Ba8SbP3 in #38
functional: HSE
cell volume per atom: 38 A^3/atom